First-principles data

Within r2SCAN ΔSCF on r2SCAN+rVV10 geometries, a C atom (in a molecule with no bond to the surface; bonded to H, 2 C and Hf; one of 8 alike) of intact adsorbed Hf(MeCp)2Me(OMe) on am-SiO2 with a surface concentration of 4.1 Si-CH3 moieties per nm² (coverage 0.69 per nm²) (remark: not checked against measurements; one small patch, and a learned potential made the glass) is found to have a core-level C 1s binding-energy shift (relative to C bonded to H, 2 C and Hf in gaseous Hf(MeCp)2Me(OMe), 1.42, 1.42 and 2.50 Å from its heavy neighbours) of -0.92 eV, an initial-state part of the C 1s shift (relative to C bonded to H, 2 C and Hf in gaseous Hf(MeCp)2Me(OMe), 1.42, 1.42 and 2.50 Å from its heavy neighbours) of -0.25 eV and a final-state (screening) part of the C 1s shift (relative to C bonded to H, 2 C and Hf in gaseous Hf(MeCp)2Me(OMe), 1.42, 1.42 and 2.50 Å from its heavy neighbours) of -0.67 eV.